Relaxed structures from a DFT study of the reaction O-Sn(tBu)(NMe2)2* + H2O → O-Sn(tBu)(NMe2)(OH)* + HNMe2 (co-reactant's ligand exchange; following O-H* + Sn(tBu)(NMe2)3 → O-Sn(tBu)(NMe2)2* + HNMe2; the grafted Sn is bonded to one O of the surface) on α-cristobalite SiO2(101) with 4.9 single silanols per nm²

They can include metastable forms, forms that only their symmetry keeps from distorting, and reference structures, such as a clean host or a free molecule. Many lattices were held, and may come from another functional. Learned potentials proposed many of the starting structures, and made any amorphous part.

A slab (8 C, 36 H, 2 N, 64 O, 32 Si and 1 Sn atoms), relaxed in r2SCAN+rVV10 with the first 40 atoms held:
143
Lattice="12.8567 0 0 -2.0524 12.6918 0 0 0 25" pbc="T T F"
H 7.08 2.814 6
H 3.353 5.987 6
H -0.375 9.16 6
H 8.755 12.333 6
H 1.73 0.184 6.474
H 10.859 3.357 6.474
H 7.132 6.53 6.474
H 3.405 9.703 6.474
O 5.86 1.102 7.332
O 2.133 4.275 7.332
O 11.262 7.448 7.332
O 7.535 10.621 7.332
Si 6.589 2.542 7.355
Si 2.862 5.715 7.355
Si -0.866 8.888 7.355
Si 8.264 12.061 7.355
Si 2.254 0.295 7.843
O 9.267 0.518 7.774
Si 11.383 3.467 7.843
O 5.539 3.691 7.774
Si 7.656 6.64 7.843
O 1.812 6.864 7.774
Si 3.929 9.813 7.843
O 10.941 10.037 7.774
O 0 2.816 7.898
O 9.129 5.989 7.898
O 5.402 9.162 7.898
O 1.675 12.335 7.898
Si 5.232 0.017 8.345
O 2.383 1.84 8.29
Si 1.505 3.19 8.345
O 11.512 5.013 8.29
Si 10.634 6.363 8.345
O 7.785 8.186 8.29
Si 6.907 9.536 8.345
O 4.058 11.358 8.29
O 7.806 2.577 8.414
O 4.078 5.75 8.414
O 0.351 8.923 8.414
O 9.481 12.096 8.414
Si 10.777 11.24 8.842
Si 9.108 1.718 8.855
O 10.408 2.678 8.865
Si 5.375 4.89 8.857
O 6.681 5.844 8.868
Si 1.651 8.066 8.853
O 2.956 9.019 8.866
O -0.773 12.191 8.867
O 5.254 0.641 9.843
O 1.521 3.868 9.799
O 10.638 6.988 9.837
O 6.968 10.168 9.823
O 10.541 10.66 10.328
O 8.941 1.134 10.353
O 5.162 4.317 10.356
O 1.454 7.508 10.359
O 0.109 2.155 11.197
Si 0.868 3.588 11.236
O 5.508 8.482 11.219
O 1.775 11.636 11.215
Si 4.617 0.359 11.304
O 9.221 5.326 11.299
Si 9.999 6.748 11.298
Si 6.299 9.9 11.258
O -0.17 4.77 11.598
O 5.267 11.096 11.576
O 3.602 1.554 11.698
O 8.987 7.954 11.66
Si 11.076 10.864 11.836
Si 9.415 1.33 11.891
Si 5.652 4.49 11.892
Si 1.944 7.692 11.892
O -0.324 10.195 11.999
O 10.904 0.749 12.143
O 7.127 3.872 12.09
O 3.423 7.088 12.107
O -1.626 12.427 12.224
Si 12.458 1.122 12.347
O 9.506 2.894 12.282
O 2.058 3.628 12.317
O 5.768 6.05 12.301
O 2.037 9.244 12.339
O 5.775 0.315 12.441
Si 8.659 4.264 12.395
O 11.181 6.771 12.406
Si 4.978 7.452 12.356
O 7.438 9.906 12.405
Si 1.196 10.633 12.353
O 8.38 0.513 12.826
Si 3.324 2.731 12.782
Si -0.366 5.889 12.753
O 0.913 6.88 12.845
Si 8.791 9.102 12.793
O 10.045 10.121 12.834
Si 5.076 12.174 12.776
O 4.629 3.693 12.865
O -0.123 1.812 13.803
O 5.3 8.092 13.822
O 1.325 11.388 13.755
O 8.774 4.899 13.887
H 5.292 9.055 13.913
H 0.822 1.883 14.044
O 2.813 2.162 14.203
H -0.429 4.227 14.243
H 9.663 5.106 14.202
O -0.667 5.161 14.18
O 5.015 11.394 14.19
O 8.678 8.482 14.287
H 7.939 7.88 14.433
H -0.616 9.342 14.496
H 4.217 11.027 14.666
H 3.271 1.487 14.802
H -1.52 11.786 14.763
H 2.366 8.656 14.87
H 5.823 0.58 15.209
C -0.725 9.24 15.579
H 5.276 2.195 15.679
H 3.875 8.325 15.72
Sn 1.398 11.368 15.722
C 2.922 8.857 15.789
H 11.114 8.865 15.752
C -1.611 11.57 15.829
H -0.022 8.48 15.929
N 3.164 10.301 15.935
C 5.278 1.136 15.972
H 10.247 11.137 15.983
N 3.897 0.662 16.081
C -0.563 10.572 16.312
H -1.573 12.518 16.374
H 2.363 8.436 16.64
H 5.824 1.057 16.922
H 3.199 2.401 17.028
H 4.927 10.08 17.048
C 3.944 10.557 17.147
C 3.209 1.317 17.193
H 2.169 0.984 17.253
H 4.109 11.627 17.283
C -0.634 10.375 17.821
H 11.236 9.968 18.079
H 3.47 10.153 18.056
H 3.693 1.127 18.163
H 0.115 9.662 18.18
H -0.512 11.313 18.372

A slab (8 C, 36 H, 2 N, 64 O, 32 Si and 1 Sn atoms), relaxed in r2SCAN+rVV10 with the first 40 atoms held:
143
Lattice="12.8567 0 0 -2.0524 12.6918 0 0 0 25" pbc="T T F"
H 7.08 2.814 6
H 3.353 5.987 6
H -0.375 9.16 6
H 8.755 12.333 6
H 1.73 0.184 6.474
H 10.859 3.357 6.474
H 7.132 6.53 6.474
H 3.405 9.703 6.474
O 5.86 1.102 7.332
O 2.133 4.275 7.332
O 11.262 7.448 7.332
O 7.535 10.621 7.332
Si 6.589 2.542 7.355
Si 2.862 5.715 7.355
Si -0.866 8.888 7.355
Si 8.264 12.061 7.355
Si 2.254 0.295 7.843
O 9.267 0.518 7.774
Si 11.383 3.467 7.843
O 5.539 3.691 7.774
Si 7.656 6.64 7.843
O 1.812 6.864 7.774
Si 3.929 9.813 7.843
O 10.941 10.037 7.774
O 0 2.816 7.898
O 9.129 5.989 7.898
O 5.402 9.162 7.898
O 1.675 12.335 7.898
Si 5.232 0.017 8.345
O 2.383 1.84 8.29
Si 1.505 3.19 8.345
O 11.512 5.013 8.29
Si 10.634 6.363 8.345
O 7.785 8.186 8.29
Si 6.907 9.536 8.345
O 4.058 11.358 8.29
O 7.806 2.577 8.414
O 4.078 5.75 8.414
O 0.351 8.923 8.414
O 9.481 12.096 8.414
Si 10.776 11.238 8.844
Si 9.108 1.719 8.852
O 10.408 2.677 8.866
Si 5.38 4.896 8.85
O 6.683 5.849 8.866
Si 1.647 8.066 8.853
O 2.957 9.015 8.867
O -0.774 12.189 8.868
O 5.246 0.645 9.833
O 1.558 3.806 9.838
O 10.649 6.992 9.832
O 6.959 10.162 9.83
O 10.517 10.65 10.321
O 8.934 1.134 10.35
O 5.193 4.343 10.356
O 1.421 7.503 10.35
O 0.109 2.105 11.216
O 5.519 8.477 11.242
O 1.816 11.614 11.247
Si 4.616 0.356 11.292
Si 0.901 3.517 11.279
O 9.252 5.294 11.269
Si 10.021 6.722 11.291
Si 6.32 9.886 11.278
O -0.123 4.717 11.625
O 5.288 11.078 11.625
O 3.6 1.549 11.681
O 8.989 7.904 11.67
Si 11.099 10.814 11.819
Si 9.436 1.318 11.879
Si 5.68 4.524 11.888
Si 1.944 7.662 11.874
O -0.296 10.146 11.889
O 3.421 7.023 12.004
O 10.908 0.701 12.114
O 7.15 3.891 12.108
O -1.606 12.373 12.223
Si 12.464 1.052 12.348
O 9.531 2.878 12.286
O 5.789 6.075 12.34
O 2.07 9.207 12.336
Si 1.197 10.58 12.346
O 5.812 0.385 12.386
O 2.03 3.493 12.438
Si 8.695 4.256 12.386
O 11.204 6.727 12.392
Si 4.938 7.447 12.354
O 7.471 9.884 12.412
O 8.398 0.524 12.835
Si 3.39 2.693 12.815
O 4.638 3.725 12.825
Si -0.343 5.854 12.758
O 0.935 6.843 12.843
Si 8.818 9.061 12.797
O 10.08 10.065 12.824
Si 5.074 12.208 12.761
O -0.165 1.716 13.824
O 5.097 8.115 13.835
O 1.176 11.295 13.777
O 8.838 4.904 13.873
H 5.042 9.079 13.889
H 0.734 1.635 14.173
H 6.655 1.929 14.184
O -0.673 5.142 14.188
H 9.741 5.068 14.181
O 4.851 11.473 14.177
O 3.159 2.077 14.293
H -0.369 4.232 14.288
O 8.697 8.441 14.29
H 8.103 7.69 14.394
H 1.753 11.042 14.565
H 3.922 1.64 14.751
H 5.862 3.213 15.087
C 6.372 2.248 15.188
H 3.492 9.064 15.645
H 6.717 10.261 15.712
N 5.446 1.285 15.808
H 7.284 2.414 15.78
Sn 4.132 12.037 15.939
H 9.218 0.08 15.973
H 1.771 8.867 15.972
N 2.439 10.855 16.041
C 2.669 9.427 16.265
H 1.064 12.372 16.523
H 0.431 10.731 16.619
C 6.403 10.231 16.758
C 1.311 11.352 16.827
H 5.69 9.409 16.881
H 4.456 2.719 16.981
C 6.868 12.677 17.022
C 5.041 1.801 17.122
C 5.84 11.568 17.231
H 2.887 9.185 17.316
H 8.557 0.958 17.368
H 7.291 9.987 17.357
H 7.774 12.441 17.598
H 4.411 1.084 17.654
H 5.899 2.054 17.765
H 1.49 11.326 17.912
C 5.392 11.495 18.686
H 4.643 10.714 18.848
H 4.982 12.445 19.044
H 6.257 11.253 19.32

A slab (8 C, 36 H, 2 N, 64 O, 32 Si and 1 Sn atoms), relaxed in r2SCAN+rVV10 with the first 40 atoms held:
143
Lattice="12.8567 0 0 -2.0524 12.6918 0 0 0 25" pbc="T T F"
H 7.08 2.814 6
H 3.353 5.987 6
H -0.375 9.16 6
H 8.755 12.333 6
H 1.73 0.184 6.474
H 10.859 3.357 6.474
H 7.132 6.53 6.474
H 3.405 9.703 6.474
O 5.86 1.102 7.332
O 2.133 4.275 7.332
O 11.262 7.448 7.332
O 7.535 10.621 7.332
Si 6.589 2.542 7.355
Si 2.862 5.715 7.355
Si -0.866 8.888 7.355
Si 8.264 12.061 7.355
Si 2.254 0.294 7.843
O 9.266 0.518 7.774
Si 11.383 3.467 7.843
O 5.539 3.691 7.774
Si 7.656 6.64 7.843
O 1.812 6.864 7.774
Si 3.929 9.813 7.843
O 10.942 10.037 7.774
O 0 2.816 7.898
O 9.129 5.989 7.898
O 5.402 9.162 7.898
O 1.675 12.335 7.898
Si 5.232 0.017 8.345
O 2.383 1.84 8.29
Si 1.505 3.19 8.345
O 11.512 5.013 8.29
Si 10.634 6.363 8.345
O 7.785 8.186 8.29
Si 6.907 9.536 8.345
O 4.058 11.358 8.29
O 7.806 2.577 8.414
O 4.078 5.75 8.414
O 0.351 8.923 8.414
O 9.48 12.096 8.414
Si 9.109 1.721 8.85
Si 5.38 4.892 8.847
Si 10.773 11.237 8.848
O 10.409 2.679 8.866
O 6.68 5.851 8.866
Si 1.652 8.066 8.858
O 2.956 9.019 8.865
O -0.775 12.187 8.869
O 5.239 0.656 9.828
O 1.544 3.814 9.834
O 10.671 7.008 9.823
O 6.916 10.168 9.831
O 5.208 4.285 10.333
O 10.494 10.656 10.327
O 8.941 1.149 10.351
O 1.473 7.503 10.365
O 0.101 2.128 11.242
O 9.196 5.34 11.211
O 1.772 11.668 11.247
Si 4.589 0.401 11.285
Si 0.884 3.547 11.278
Si 9.995 6.749 11.256
O 5.469 8.552 11.312
Si 6.273 9.957 11.294
O -0.142 4.754 11.608
O 8.973 7.948 11.6
O 5.287 11.183 11.637
O 3.578 1.61 11.65
Si 11.064 10.82 11.831
Si 9.431 1.374 11.878
Si 5.683 4.524 11.86
Si 1.939 7.706 11.906
O -0.326 10.168 11.896
O 10.889 0.74 12.145
O 7.151 3.907 12.146
O 9.561 2.944 12.245
O 5.806 6.097 12.19
O 3.409 7.085 12.16
O -1.652 12.377 12.239
O 2.039 9.26 12.329
Si 1.163 10.629 12.347
O 5.771 0.448 12.391
Si 12.449 1.074 12.371
O 2.017 3.555 12.433
Si 8.698 4.302 12.356
O 11.148 6.739 12.393
Si 4.959 7.457 12.397
O 7.461 9.964 12.395
Si -0.376 5.888 12.741
Si 8.763 9.074 12.745
O 8.361 0.645 12.84
Si 3.372 2.74 12.799
O 4.626 3.771 12.819
O 0.885 6.895 12.839
O 10.057 10.039 12.839
Si 5.053 12.306 12.781
O -0.162 1.732 13.847
O 8.927 4.993 13.824
O 1.141 11.346 13.775
O 5.179 8.015 13.91
H 9.847 4.983 14.128
H 0.748 1.67 14.173
O -0.717 5.168 14.169
H 6.094 8.211 14.156
O 8.415 8.346 14.166
O 4.866 11.629 14.219
H 6.564 1.952 14.275
O 3.118 2.111 14.266
H -0.349 4.285 14.297
H 8.694 7.425 14.252
H 1.716 11.059 14.562
H 3.855 1.634 14.735
H 5.693 3.215 15.136
C 6.22 2.262 15.263
H 3.605 9.131 15.32
H 1.912 8.75 15.658
N 5.288 1.274 15.831
H 6.7 10.404 15.825
H 7.096 2.449 15.902
C 2.774 9.339 16
N 2.426 10.762 15.969
Sn 4.045 12.051 15.955
H 9.1 0.245 16.19
H 0.456 10.416 16.582
H 0.968 12.098 16.682
C 1.298 11.069 16.845
H 5.678 9.483 16.941
C 6.354 10.34 16.86
H 4.206 2.676 16.96
H 3.038 8.986 17.009
C 4.801 1.768 17.124
C 8.743 0.105 17.215
C 5.703 11.638 17.329
H 7.23 10.132 17.491
H 4.156 1.032 17.612
H 8.315 1.049 17.565
H 5.615 2.03 17.819
H 7.57 12.583 17.84
H 1.517 10.92 17.913
H 4.455 10.684 18.847
C 5.173 11.505 18.752
H 4.693 12.423 19.105
H 6.007 11.289 19.435

A slab (8 C, 36 H, 2 N, 64 O, 32 Si and 1 Sn atoms), relaxed in r2SCAN+rVV10 with the first 40 atoms held:
143
Lattice="12.8567 0 0 -2.0524 12.6918 0 0 0 25" pbc="T T F"
H 7.08 2.814 6
H 3.353 5.987 6
H -0.375 9.16 6
H 8.755 12.333 6
H 1.73 0.184 6.474
H 10.859 3.357 6.474
H 7.132 6.53 6.474
H 3.405 9.703 6.474
O 5.86 1.102 7.332
O 2.133 4.275 7.332
O 11.262 7.448 7.332
O 7.535 10.621 7.332
Si 6.589 2.542 7.355
Si 2.862 5.715 7.355
Si -0.866 8.888 7.355
Si 8.264 12.061 7.355
Si 2.254 0.295 7.843
O 9.267 0.518 7.774
Si 11.383 3.467 7.843
O 5.539 3.691 7.774
Si 7.656 6.64 7.843
O 1.812 6.864 7.774
Si 3.929 9.813 7.843
O 10.941 10.037 7.774
O 0 2.816 7.898
O 9.129 5.989 7.898
O 5.402 9.162 7.898
O 1.675 12.335 7.898
Si 5.232 0.017 8.345
O 2.383 1.84 8.29
Si 1.505 3.19 8.345
O 11.512 5.013 8.29
Si 10.634 6.363 8.345
O 7.785 8.186 8.29
Si 6.907 9.536 8.345
O 4.058 11.358 8.29
O 7.806 2.577 8.414
O 4.078 5.75 8.414
O 0.351 8.923 8.414
O 9.481 12.096 8.414
Si 10.776 11.239 8.845
Si 9.109 1.721 8.853
O 10.409 2.679 8.864
Si 5.376 4.888 8.855
O 6.68 5.845 8.867
Si 1.652 8.066 8.855
O 2.956 9.02 8.867
O -0.774 12.189 8.868
O 5.244 0.647 9.838
O 1.522 3.861 9.804
O 10.676 7.003 9.825
O 6.925 10.169 9.83
O 5.178 4.287 10.344
O 10.525 10.658 10.331
O 8.949 1.153 10.356
O 1.467 7.502 10.361
O 0.129 2.141 11.217
Si 0.875 3.582 11.245
O 9.207 5.326 11.21
O 5.489 8.495 11.249
O 1.761 11.649 11.217
Si 4.602 0.374 11.299
Si 9.996 6.74 11.256
Si 6.267 9.919 11.28
O -0.174 4.761 11.598
O 8.974 7.941 11.593
O 5.257 11.12 11.636
O 3.582 1.57 11.684
Si 11.054 10.842 11.845
Si 9.422 1.364 11.893
Si 5.658 4.49 11.879
Si 1.931 7.699 11.901
O -0.339 10.189 11.995
O 7.142 3.896 12.116
O 10.902 0.772 12.158
O 5.772 6.059 12.232
O 3.404 7.093 12.159
O -1.659 12.401 12.25
O 9.533 2.932 12.28
O 2.06 3.641 12.333
O 2.018 9.252 12.332
O 5.765 0.36 12.425
Si 12.461 1.116 12.367
Si 8.681 4.298 12.356
O 11.144 6.75 12.4
Si 4.963 7.447 12.375
O 7.44 9.92 12.397
Si 1.179 10.641 12.351
Si -0.387 5.886 12.744
Si 8.761 9.061 12.745
O 8.368 0.583 12.825
Si 3.329 2.737 12.786
O 0.879 6.888 12.838
O 10.03 10.063 12.834
Si 5.068 12.239 12.803
O 4.637 3.699 12.856
O -0.109 1.803 13.821
O 8.887 5.023 13.81
O 1.292 11.394 13.754
O 5.204 8.076 13.853
H 0.836 1.868 14.059
H 9.795 4.987 14.148
H 6.115 8.303 14.087
O 2.835 2.16 14.209
O -0.717 5.159 14.169
H 8.658 7.374 14.204
O 8.472 8.323 14.172
H -0.393 4.255 14.273
O 5 11.602 14.277
H -0.615 9.305 14.518
H 4.295 10.991 14.609
H -1.483 11.762 14.741
H 3.292 1.479 14.804
H 2.262 8.578 14.911
H 5.855 0.587 15.328
C -0.727 9.224 15.603
H 3.802 8.229 15.686
Sn 1.426 11.333 15.718
H 5.261 2.191 15.798
C 2.867 8.782 15.8
H 11.106 8.867 15.786
C -1.585 11.562 15.809
N 3.157 10.218 15.901
H -0.036 8.459 15.968
H 10.268 11.141 15.963
N 3.881 0.636 16.096
C 5.263 1.126 16.068
C -0.547 10.565 16.314
H -1.549 12.519 16.338
H 2.338 8.392 16.685
H 5.756 1.033 17.046
H 4.941 9.945 16.961
H 3.129 2.342 17.06
C 3.991 10.481 17.074
H 4.222 11.545 17.15
H 2.101 0.913 17.203
C 3.139 1.253 17.195
C -0.631 10.391 17.825
H 3.533 10.146 18.019
H 11.234 9.997 18.086
H 3.584 1.041 18.179
H 0.111 9.681 18.201
H -0.505 11.337 18.36

A slab (8 C, 38 H, 2 N, 65 O, 32 Si and 1 Sn atoms), relaxed in r2SCAN+rVV10 with the first 40 atoms held:
146
Lattice="12.8567 0 0 -2.0524 12.6918 0 0 0 25" pbc="T T F"
H 7.08 2.814 6
H 3.353 5.987 6
H -0.375 9.16 6
H 8.755 12.333 6
H 1.73 0.184 6.474
H 10.859 3.357 6.474
H 7.132 6.53 6.474
H 3.405 9.703 6.474
O 5.86 1.102 7.332
O 2.133 4.275 7.332
O 11.262 7.448 7.332
O 7.535 10.621 7.332
Si 6.589 2.542 7.355
Si 2.862 5.715 7.355
Si -0.866 8.888 7.355
Si 8.264 12.061 7.355
Si 2.254 0.295 7.843
O 9.267 0.518 7.774
Si 11.383 3.467 7.843
O 5.539 3.691 7.774
Si 7.656 6.64 7.843
O 1.812 6.864 7.774
Si 3.929 9.813 7.843
O 10.941 10.037 7.774
O 0 2.816 7.898
O 9.129 5.989 7.898
O 5.402 9.162 7.898
O 1.675 12.335 7.898
Si 5.232 0.017 8.345
O 2.383 1.84 8.29
Si 1.505 3.19 8.345
O 11.512 5.013 8.29
Si 10.634 6.363 8.345
O 7.785 8.186 8.29
Si 6.907 9.536 8.345
O 4.058 11.358 8.29
O 7.806 2.577 8.414
O 4.078 5.75 8.414
O 0.351 8.923 8.414
O 9.481 12.096 8.414
Si 9.101 1.72 8.844
Si 5.38 4.89 8.845
Si 10.777 11.242 8.85
O 10.411 2.668 8.868
O 6.68 5.85 8.865
Si 1.653 8.065 8.859
O 2.954 9.021 8.865
O -0.772 12.19 8.869
O 1.548 3.817 9.828
O 10.692 7.013 9.819
O 6.934 10.187 9.821
O 5.239 0.612 9.854
O 8.841 1.154 10.329
O 5.211 4.258 10.32
O 1.485 7.495 10.367
O 10.537 10.705 10.358
O 9.286 5.288 11.194
O 5.47 8.527 11.211
Si 4.634 0.376 11.336
O 0.156 2.104 11.251
Si 0.92 3.536 11.281
Si 10.039 6.72 11.257
Si 6.271 9.934 11.269
O 1.766 11.667 11.341
O -0.13 4.719 11.62
O 8.996 7.899 11.607
O 5.278 11.141 11.642
O 3.641 1.6 11.708
Si 9.402 1.322 11.833
Si 5.735 4.511 11.829
O 10.874 0.66 11.901
Si 1.961 7.682 11.908
Si 11.047 10.838 11.883
O -0.339 10.21 12.031
O 7.206 3.894 12.083
O 5.857 6.089 12.111
O 9.589 2.879 12.244
O 3.445 7.091 12.159
Si 12.362 1.09 12.334
Si 8.753 4.257 12.333
Si 5.01 7.445 12.33
O 2.018 9.236 12.341
O 2.087 3.584 12.393
O 11.2 6.738 12.386
O 7.451 9.896 12.378
Si 1.18 10.62 12.437
O -1.698 12.388 12.392
O 5.799 0.374 12.46
Si 8.756 9.028 12.743
O 8.403 0.57 12.841
Si 3.434 2.777 12.807
O 4.701 3.783 12.829
Si -0.347 5.857 12.751
O 0.928 6.849 12.846
O 10.028 10.025 12.846
Si 5.093 12.233 12.836
O 12.39 1.84 13.78
O 8.969 4.969 13.791
O 5.316 8.017 13.816
O 1.238 11.279 13.889
H 6.241 8.184 14.048
H 9.88 4.941 14.124
H -0.423 4.207 14.245
O -0.698 5.132 14.171
H 8.689 7.364 14.231
O 8.429 8.293 14.164
H -0.673 12.499 14.194
O 3.154 2.216 14.289
O 5.037 11.576 14.292
H 0.025 1.363 14.475
H 2.026 1.124 14.655
H 2.336 8.924 14.711
H 4.271 11.1 14.741
H 3.744 1.629 14.931
O 1.48 0.356 14.99
H -1.402 10.276 15.211
H 3.918 8.522 15.361
H -0.249 8.969 15.524
H 6.2 0.491 15.571
C 2.97 9.007 15.596
N 3.203 10.418 15.928
Sn 1.448 11.545 15.853
H 5.777 2.164 15.979
C -0.911 9.699 16
N 4.185 0.815 16.152
C 5.618 1.112 16.252
H 2.501 8.448 16.42
H 11.159 9.138 16.523
H 5.012 10.074 16.935
H -1.628 12.225 16.906
C -0.182 10.589 17.005
H 2.374 1.368 17.098
H 3.636 2.607 17.105
C 4.022 10.504 17.136
C 3.448 1.531 17.202
H 6.001 0.976 17.272
H 4.171 11.543 17.437
C -1.144 11.584 17.641
H 1.152 8.995 17.712
H 3.588 9.952 17.985
C 0.47 9.752 18.103
H 3.759 1.225 18.212
H 10.93 11.016 18.163
H -0.65 12.214 18.386
H -0.318 9.226 18.659
H 1.018 10.37 18.822

A slab (8 C, 38 H, 2 N, 65 O, 32 Si and 1 Sn atoms), relaxed in r2SCAN+rVV10 with the first 40 atoms held:
146
Lattice="12.8567 0 0 -2.0524 12.6918 0 0 0 25" pbc="T T F"
H 7.08 2.814 6
H 3.353 5.987 6
H -0.375 9.16 6
H 8.755 12.333 6
H 1.73 0.184 6.474
H 10.859 3.357 6.474
H 7.132 6.53 6.474
H 3.405 9.703 6.474
O 5.86 1.102 7.332
O 2.133 4.275 7.332
O 11.262 7.448 7.332
O 7.535 10.621 7.332
Si 6.589 2.542 7.355
Si 2.862 5.715 7.355
Si -0.866 8.888 7.355
Si 8.264 12.061 7.355
Si 2.254 0.295 7.843
O 9.267 0.518 7.774
Si 11.383 3.467 7.843
O 5.539 3.691 7.774
Si 7.656 6.64 7.843
O 1.812 6.864 7.774
Si 3.929 9.813 7.843
O 10.941 10.037 7.774
O 0 2.816 7.898
O 9.129 5.989 7.898
O 5.402 9.162 7.898
O 1.675 12.335 7.898
Si 5.232 0.017 8.345
O 2.383 1.84 8.29
Si 1.505 3.19 8.345
O 11.512 5.013 8.29
Si 10.634 6.363 8.345
O 7.785 8.186 8.29
Si 6.907 9.536 8.345
O 4.058 11.358 8.29
O 7.806 2.577 8.414
O 4.078 5.75 8.414
O 0.351 8.923 8.414
O 9.481 12.096 8.414
Si 9.105 1.72 8.848
Si 5.381 4.89 8.842
Si 10.777 11.242 8.849
O 10.41 2.674 8.866
O 6.679 5.851 8.865
Si 1.652 8.062 8.854
O 2.951 9.022 8.866
O -0.772 12.19 8.869
O 5.236 0.628 9.848
O 1.531 3.819 9.825
O 10.699 7.019 9.815
O 6.901 10.191 9.826
O 8.899 1.15 10.341
O 5.216 4.253 10.315
O 1.485 7.449 10.343
O 10.533 10.699 10.352
O 9.291 5.3 11.186
Si 4.625 0.397 11.329
O 0.172 2.107 11.296
Si 0.913 3.55 11.283
Si 10.044 6.732 11.253
O 5.461 8.551 11.253
Si 6.27 9.954 11.295
O 1.766 11.683 11.324
O -0.147 4.723 11.623
O 8.996 7.907 11.598
O 3.623 1.62 11.698
O 5.287 11.153 11.727
Si 5.756 4.521 11.816
Si 9.438 1.339 11.854
Si 1.979 7.652 11.874
Si 11.074 10.819 11.868
O 10.908 0.682 12.001
O -0.316 10.172 11.977
O 7.222 3.893 12.069
O 5.89 6.1 12.081
O 3.455 7.045 12.13
O 9.618 2.903 12.242
O 2.065 9.218 12.241
Si 8.765 4.27 12.327
Si 5.011 7.431 12.335
O 5.793 0.415 12.446
Si 12.422 1.07 12.388
O 2.101 3.639 12.37
O 11.199 6.75 12.389
O 7.473 9.912 12.379
Si 1.205 10.583 12.382
O -1.646 12.365 12.373
Si -0.346 5.871 12.748
Si 8.771 9.032 12.74
O 8.407 0.613 12.847
Si 3.441 2.821 12.778
O 4.717 3.809 12.823
O 0.935 6.854 12.831
O 10.055 10.016 12.839
Si 5.083 12.295 12.873
O 8.971 4.984 13.785
O 5.276 7.95 13.847
O 12.544 1.763 13.857
O 1.305 11.157 13.857
H 9.88 4.955 14.121
H 6.194 8.138 14.089
O -0.691 5.159 14.178
H 8.7 7.364 14.222
O 8.448 8.295 14.161
H -0.461 12.558 14.155
O 3.246 2.277 14.285
H -0.364 4.256 14.289
H 2.551 1.553 14.447
O 4.996 11.732 14.369
H 0.288 1.319 14.489
H 2.923 9.354 14.501
H 4.2 11.417 14.886
O 1.787 0.326 14.987
H -1.594 10.379 15.136
H -0.458 9.038 15.358
H 3.916 1.47 15.606
H 4.232 9.065 15.632
C 3.19 9.386 15.555
Sn 1.169 11.624 15.789
C -1.114 9.741 15.883
H 6.157 0.596 15.991
H 2.577 8.65 16.102
N 3.062 10.749 16.08
H 10.946 9.154 16.361
N 4.118 0.928 16.466
H 5.765 2.23 16.585
C 5.56 1.161 16.706
C -0.376 10.554 16.948
H -1.772 12.228 16.91
H 2.236 1.463 17.249
C 3.288 1.534 17.527
H 0.96 8.922 17.527
C 3.562 10.77 17.453
H 4.66 10.83 17.464
C -1.333 11.527 17.623
H 5.831 0.866 17.718
H 3.55 2.588 17.66
C 0.267 9.635 17.979
H 3.273 9.866 18.009
H 3.177 11.626 18.014
H 10.704 10.956 18.083
H -0.848 12.097 18.421
H 3.452 1.007 18.47
H -0.519 9.054 18.481
H 0.807 10.192 18.751
